Calculated properties

## amorphous In-Ga-Zn oxide (In:Ga:Zn = 3:2:1), Zn atom (bonded to 4 O; 3.68 Å from the defect) at an O vacancy (charge +2; the missing O was bonded to 1 In, 1 Ga and 1 Zn; nearest metals In at 2.2 Å, Ga at 2.5 Å, Zn at 2.7 Å, Zn at 2.7 Å and In at 3.5 Å)
DFT-r2SCAN results
remark: not checked against measurements; a learned potential made the glass; without the cell's charged background, about 0.2 eV higher per unit of positive charge; with the core hole its sign may differ
initial-state chemical shift of the Zn 1s binding energy from its mean in the defect-free film: 0.19 eV
Zn 1s binding energy shift without final-state effects, relative to the same atom in the absence of the defect: 0.03 eV

## amorphous indium zinc oxide with an atomic In:Zn ratio of 1:5, Zn atom (bonded to 4 O; to 5 O without the defect; 2.37 Å from the defect) at an O vacancy (charge +2; the missing O was bonded to 1 In and 3 Zn; nearest metals Zn at 2.4 Å, Zn at 2.5 Å, Zn at 2.7 Å, Zn at 3.1 Å and In at 3.1 Å)
DFT-r2SCAN results
remark: not checked against measurements; a learned potential made the glass; includes a lasting rearrangement of the glass; without the cell's charged background, about 0.2 eV higher per unit of positive charge; with the core hole its sign may differ
initial-state chemical shift of the Zn 1s binding energy from its mean in the defect-free film: 0.34 eV
Zn 1s binding energy shift without final-state effects, relative to the same atom in the absence of the defect: 0.38 eV

## amorphous indium zinc oxide with an atomic In:Zn ratio of 2:1, Zn atom (bonded to 4 O; 3.29 Å from the defect) at an O vacancy holding one H (charge -1; as H on metal; the missing O was bonded to 3 In; nearest metals In at 1.8 Å, In at 2.1 Å, In at 2.7 Å, In at 3.5 Å and In at 3.6 Å)
DFT-r2SCAN results
remark: not checked against measurements; a learned potential made the glass; it may ionize in a larger cell; metals trap two of the electrons, and in HSE06 such forms are almost never as stable as charge +1; without the cell's charged background, about 0.2 eV higher per unit of positive charge; with the core hole its sign may differ
initial-state chemical shift of the Zn 1s binding energy from its mean in the defect-free film: -0.07 eV
Zn 1s binding energy shift without final-state effects, relative to the same atom in the absence of the defect: -0.06 eV

## amorphous oxide with a metal composition of In:Ga:Zn = 1:3:6, Zn atom (bonded to 4 O; 3.53 Å from the defect) at an O vacancy holding one H (charge +1; as H on metal; the missing O was bonded to 2 Ga and 2 Zn; nearest metals Zn at 1.8 Å, Ga at 1.9 Å, Ga at 2.4 Å, Zn at 2.4 Å and Ga at 3.5 Å)
DFT-r2SCAN results
remark: not checked against measurements; a learned potential made the glass; without the cell's charged background, about 0.2 eV higher per unit of positive charge; with the core hole its sign may differ
initial-state chemical shift of the Zn 1s binding energy from its mean in the defect-free film: 0.33 eV
Zn 1s binding energy shift without final-state effects, relative to the same atom in the absence of the defect: -0.02 eV

## amorphous indium zinc oxide with an atomic In:Zn ratio of 1:1, Zn atom (bonded to 3 O and 1 H; to 4 O without the defect; 1.73 Å from the defect) at an O vacancy holding one H (charge +1; as H on metal; the missing O was bonded to 1 In and 2 Zn; nearest metals Zn at 1.7 Å, Zn at 1.9 Å, In at 2.2 Å, Zn at 3.3 Å and Zn at 3.5 Å)
DFT-r2SCAN results
remark: not checked against measurements; a learned potential made the glass; without the cell's charged background, about 0.2 eV higher per unit of positive charge; with the core hole its sign may differ
initial-state chemical shift of the Zn 1s binding energy from its mean in the defect-free film: 1.02 eV
Zn 1s binding energy shift without final-state effects, relative to the same atom in the absence of the defect: 1.08 eV

## amorphous oxide with a metal composition of In:Ga:Zn = 10:1:1, Zn atom (neighbours O at 1.93, 1.97, 2.01 and 2.02 Å; nearest metal In at 3.07 Å; 2.23 Å from the defect) at an O vacancy (charge +2; the missing O was bonded to 2 In and 1 Zn; nearest metals Zn at 2.2 Å, In at 2.3 Å, In at 2.9 Å, Ga at 3.0 Å and In at 3.6 Å)
DFT-r2SCAN results
remark: not checked against measurements; a learned potential made the glass; without the cell's charged background, about 0.2 eV higher per unit of positive charge; with the core hole its sign may differ
initial-state chemical shift of the Zn 1s binding energy from its mean in the defect-free film: 0.07 eV
Zn 1s binding energy shift without final-state effects, relative to the same atom in the absence of the defect: 0.58 eV

## amorphous oxide with a metal composition of In:Ga:Zn = 2:1:2, Zn atom (bonded to 4 O; 3.84 Å from the defect) at an O vacancy (charge 0; the missing O was bonded to 3 In and 1 Zn; nearest metals In at 1.7 Å, Zn at 1.8 Å, In at 2.1 Å, In at 2.6 Å and Zn at 3.5 Å)
DFT-r2SCAN results
remark: not checked against measurements; a learned potential made the glass; with the core hole its sign may differ
initial-state chemical shift of the Zn 1s binding energy from its mean in the defect-free film: 0.10 eV
Zn 1s binding energy shift without final-state effects, relative to the same atom in the absence of the defect: 0.05 eV

## low-density amorphous InGaZnO4 (4.75 g/cm³), Zn atom (bonded to 4 O; 3.27 Å from the defect) at an O vacancy with one H 4.3 Å away (charge +1; as H on metal; the missing O was bonded to 2 In and 1 Ga; the metals nearest to the vacant site are Ga at 1.9 Å, In at 2.4 Å, In at 2.9 Å, Zn at 3.3 Å and Zn at 4.0 Å)
DFT-r2SCAN results
remark: not checked against measurements; a learned potential made the glass; without the cell's charged background, about 0.2 eV higher per unit of positive charge; with the core hole its sign may differ
initial-state chemical shift of the Zn 1s binding energy from its mean in the defect-free film: 0.64 eV
Zn 1s binding energy shift without final-state effects, relative to the same atom in the absence of the defect: 0.14 eV

## amorphous oxide with a metal composition of In:Ga:Zn = 1:1:2, Zn atom (bonded to 4 O; 2.80 Å from the defect) at interstitial H (charge +1; as a hydroxyl; nearest metals Zn at 2.4 Å, Zn at 2.4 Å, Zn at 2.5 Å, In at 2.7 Å and Zn at 2.8 Å)
DFT-r2SCAN results
remark: not checked against measurements; a learned potential made the glass; includes a lasting rearrangement of the glass; without the cell's charged background, about 0.2 eV higher per unit of positive charge; with the core hole its sign may differ
initial-state chemical shift of the Zn 1s binding energy from its mean in the defect-free film: -0.30 eV
Zn 1s binding energy shift without final-state effects, relative to the same atom in the absence of the defect: 0.10 eV

## amorphous indium zinc oxide with an atomic In:Zn ratio of 1:3, Zn atom (bonded to 3 O; to 4 O without the defect; 1.79 Å from the defect) at an O vacancy (charge 0; the missing O was bonded to 2 In and 2 Zn; nearest metals Zn at 1.8 Å, In at 2.2 Å, In at 2.2 Å, Zn at 2.4 Å and Zn at 3.1 Å)
DFT-r2SCAN results
remark: not checked against measurements; a learned potential made the glass; it may ionize in a larger cell; with the core hole its sign may differ
initial-state chemical shift of the Zn 1s binding energy from its mean in the defect-free film: 0.91 eV
Zn 1s binding energy shift without final-state effects, relative to the same atom in the absence of the defect: 0.83 eV

## amorphous Ga-Zn oxide (Ga:Zn = 1:2), Zn atom (bonded to 3 O and 2 H; to 4 O without the defect; 1.70 Å from the defect) at an O vacancy holding two H (charge 0; as two H on metals; the missing O was bonded to 2 Ga and 1 Zn; nearest metals Zn at 1.7 Å, Ga at 2.3 Å, Ga at 2.3 Å, Zn at 3.4 Å and Ga at 3.4 Å)
DFT-r2SCAN results
remark: not checked against measurements; a learned potential made the glass; with the core hole its sign may differ
initial-state chemical shift of the Zn 1s binding energy from its mean in the defect-free film: 1.19 eV
Zn 1s binding energy shift without final-state effects, relative to the same atom in the absence of the defect: 0.83 eV

## amorphous gallium zinc oxide with an atomic Ga:Zn ratio of 1:1, Zn atom (neighbours O at 1.91, 2.00 and 2.12 Å; H at 1.58 Å; nearest metal Zn at 2.92 Å; 1.58 Å from the defect) at an O vacancy with one H 2.2 Å away (charge -1; as H on metal; the missing O was bonded to 1 Ga and 3 Zn; the metals nearest to the vacant site are Zn at 1.5 Å, Zn at 1.9 Å, Zn at 2.1 Å, Ga at 2.3 Å and Ga at 3.4 Å)
DFT-r2SCAN results
remark: not checked against measurements; a learned potential made the glass; the structure isn't a minimum in HSE06; metals trap two of the electrons; without the cell's charged background, about 0.2 eV higher per unit of positive charge; with the core hole its sign may differ
initial-state chemical shift of the Zn 1s binding energy from its mean in the defect-free film: 0.19 eV
Zn 1s binding energy shift without final-state effects, relative to the same atom in the absence of the defect: -0.15 eV

## amorphous oxide with a metal composition of In:Ga:Zn = 2:3:1, Zn atom (bonded to 4 O; 3.57 Å from the defect) at an O vacancy holding two H (charge +2; as one H on metal and a hydroxyl; the missing O was bonded to 1 In and 2 Ga; nearest metals Ga at 1.9 Å, In at 1.9 Å, Ga at 3.1 Å, Ga at 3.2 Å and Ga at 3.6 Å)
DFT-r2SCAN results
remark: not checked against measurements; a learned potential made the glass; includes a lasting rearrangement of the glass; without the cell's charged background, about 0.2 eV higher per unit of positive charge; with the core hole its sign may differ
initial-state chemical shift of the Zn 1s binding energy from its mean in the defect-free film: -0.27 eV
Zn 1s binding energy shift without final-state effects, relative to the same atom in the absence of the defect: -0.19 eV

## amorphous In-Ga-Zn oxide (In:Ga:Zn = 2:1:3), Zn atom (bonded to 4 O; 3.10 Å from the defect) at an O vacancy holding one H (charge +1; as H on metal; the missing O was bonded to 1 In, 1 Ga and 1 Zn; nearest metals Zn at 1.9 Å, In at 2.2 Å, In at 3.0 Å, Zn at 3.1 Å and Zn at 3.1 Å)
DFT-r2SCAN results
remark: not checked against measurements; a learned potential made the glass; includes a lasting rearrangement of the glass; without the cell's charged background, about 0.2 eV higher per unit of positive charge; with the core hole its sign may differ
initial-state chemical shift of the Zn 1s binding energy from its mean in the defect-free film: 0.64 eV
Zn 1s binding energy shift without final-state effects, relative to the same atom in the absence of the defect: 0.65 eV

## amorphous oxide with a metal composition of In:Ga:Zn = 3:1:1, Zn atom (bonded to 3 O; to 4 O without the defect; 3.44 Å from the defect) at an O vacancy holding two H (charge +2; as one H on metal and a hydroxyl; the missing O was bonded to 2 In and 1 Ga; nearest metals Ga at 1.7 Å, In at 2.3 Å, In at 2.9 Å, In at 3.3 Å and Zn at 3.4 Å)
DFT-r2SCAN results
remark: not checked against measurements; a learned potential made the glass; includes a lasting rearrangement of the glass; without the cell's charged background, about 0.2 eV higher per unit of positive charge; with the core hole its sign may differ
initial-state chemical shift of the Zn 1s binding energy from its mean in the defect-free film: 0.68 eV
Zn 1s binding energy shift without final-state effects, relative to the same atom in the absence of the defect: 0.35 eV

## amorphous oxide with a metal composition of In:Ga:Zn = 1:4:1, Zn atom (bonded to 5 O; 3.36 Å from the defect) at interstitial H (charge +1; as a hydroxyl; nearest metals Ga at 2.4 Å, Zn at 2.5 Å, In at 2.6 Å, In at 2.8 Å and Zn at 3.4 Å)
DFT-r2SCAN results
remark: not checked against measurements; a learned potential made the glass; without the cell's charged background, about 0.2 eV higher per unit of positive charge; with the core hole its sign may differ
initial-state chemical shift of the Zn 1s binding energy from its mean in the defect-free film: 0.19 eV
Zn 1s binding energy shift without final-state effects, relative to the same atom in the absence of the defect: 0.15 eV

## amorphous oxide with a metal composition of In:Ga:Zn = 5:1:6, Zn atom (bonded to 4 O; to 5 O without the defect; 2.78 Å from the defect) at an O vacancy holding one H (charge -1; as H on metal; the missing O was bonded to 3 In and 1 Zn; nearest metals Zn at 1.7 Å, In at 1.9 Å, In at 2.7 Å, Zn at 3.1 Å and In at 3.2 Å)
DFT-r2SCAN results
remark: not checked against measurements; a learned potential made the glass; metals trap two of the electrons, and in HSE06 such forms are almost never as stable as charge +1; without the cell's charged background, about 0.2 eV higher per unit of positive charge; with the core hole its sign may differ
initial-state chemical shift of the Zn 1s binding energy from its mean in the defect-free film: 0.32 eV
Zn 1s binding energy shift without final-state effects, relative to the same atom in the absence of the defect: 0.18 eV

## amorphous Ga-Zn oxide (Ga:Zn = 2:1), Zn atom (neighbours O at 1.87, 1.89 and 1.91 Å; nearest metal Ga at 2.91 Å; 3.47 Å from the defect) at an O vacancy (charge +2; the missing O was bonded to 3 Ga; nearest metals Ga at 1.9 Å, Ga at 1.9 Å, Ga at 2.1 Å, Ga at 3.2 Å and Zn at 3.5 Å)
DFT-r2SCAN results
remark: not checked against measurements; a learned potential made the glass; includes a lasting rearrangement of the glass; without the cell's charged background, about 0.2 eV higher per unit of positive charge; with the core hole its sign may differ
initial-state chemical shift of the Zn 1s binding energy from its mean in the defect-free film: 0.70 eV
Zn 1s binding energy shift without final-state effects, relative to the same atom in the absence of the defect: 0.94 eV

## amorphous oxide with a metal composition of In:Ga:Zn = 1:1:4, Zn atom (bonded to 4 O; to 5 O without the defect; 2.68 Å from the defect) at interstitial H (charge -1; as H on metal; nearest metals Zn at 1.6 Å, Zn at 1.8 Å, Zn at 2.7 Å, Zn at 3.0 Å and Ga at 3.1 Å)
DFT-r2SCAN results
remark: not checked against measurements; a learned potential made the glass; usually not the lowest form at this charge; without the cell's charged background, about 0.2 eV higher per unit of positive charge; with the core hole its sign may differ
initial-state chemical shift of the Zn 1s binding energy from its mean in the defect-free film: 0.26 eV
Zn 1s binding energy shift without final-state effects, relative to the same atom in the absence of the defect: 0.14 eV

## amorphous Ga-Zn oxide (Ga:Zn = 1:5), Zn atom (bonded to 4 O; to 5 O without the defect; 3.85 Å from the defect) at interstitial H (charge +1; as a hydroxyl; nearest metals Zn at 2.4 Å, Zn at 2.5 Å, Zn at 2.5 Å, Zn at 2.6 Å and Zn at 2.8 Å)
DFT-r2SCAN results
remark: not checked against measurements; a learned potential made the glass; includes a lasting rearrangement of the glass; without the cell's charged background, about 0.2 eV higher per unit of positive charge; with the core hole its sign may differ
initial-state chemical shift of the Zn 1s binding energy from its mean in the defect-free film: 0.18 eV
Zn 1s binding energy shift without final-state effects, relative to the same atom in the absence of the defect: 0.07 eV

## amorphous In-Ga-Zn oxide (In:Ga:Zn = 5:1:3), Zn atom (bonded to 4 O; 3.80 Å from the defect) at interstitial H (charge +1; as a hydroxyl; nearest metals Zn at 2.4 Å, Ga at 2.4 Å, In at 2.4 Å, In at 2.5 Å and Zn at 2.6 Å)
DFT-r2SCAN results
remark: not checked against measurements; a learned potential made the glass; without the cell's charged background, about 0.2 eV higher per unit of positive charge; with the core hole its sign may differ
initial-state chemical shift of the Zn 1s binding energy from its mean in the defect-free film: 0.40 eV
Zn 1s binding energy shift without final-state effects, relative to the same atom in the absence of the defect: 0.06 eV

## amorphous Ga-Zn oxide (Ga:Zn = 5:1), Zn atom (bonded to 4 O; to 5 O without the defect; 2.92 Å from the defect) at interstitial H (charge +1; as a hydroxyl; nearest metals Ga at 2.3 Å, Ga at 2.8 Å, Ga at 2.9 Å, Zn at 2.9 Å and Ga at 3.1 Å)
DFT-r2SCAN results
remark: not checked against measurements; a learned potential made the glass; without the cell's charged background, about 0.2 eV higher per unit of positive charge; with the core hole its sign may differ
initial-state chemical shift of the Zn 1s binding energy from its mean in the defect-free film: 0.22 eV
Zn 1s binding energy shift without final-state effects, relative to the same atom in the absence of the defect: 0.12 eV